vanadium chromium boride VCrB2 (Amm2, no. 38)
functional: r²SCAN+rVV10
density of electronic states g(E) within roughly 0.2 eV on either side of the Fermi level: 0.523 states/eV per atom
average Fermi velocity: 3.617 10⁵ m/s

Hf-Rh-Zn compound Hf2Rh2Zn (Immm, no. 71)
functional: r2SCAN
mass density: 12.11 g/cm³
nearest-neighbor distance averaged over all atoms: 2.596 Å
lattice constant a: 4.189 Å
b: 5.546 Å
average distance from the Rh site to its 10 nearest neighbors: 2.751 Å

NiSi (P4/mmm)
functional: CHGNet 0.3.0 (machine-learned potential)
shear modulus (VRH average): 41.45 GPa
aggregate Young's modulus Y (VRH): 115.2 GPa
C11: 214.2 GPa
C12: 138.3 GPa
C13: 153.0 GPa
C33: 252.4 GPa
expt.: NiSi (Pnma): Young's modulus = 132 GPa (average in polycrystalline thin film)

cadmium molybdenum fluoride CdMoF6 (R-3, no. 148), +0.8% biaxial strain in the (0001) plane
functional: PBEsol
cell volume per atom: 15.5 Å^3/atom